Compound  Space group  System  Theory  Remark  net magnetic moment μ [μ_B/atom]
Y2CoCu  #123  -  v2-sregTM  not the ground state  0.18
Fe2Pt3Pd7  C2/m  +1.8% shear strain between [010] and [100]  mTASK  -  0.84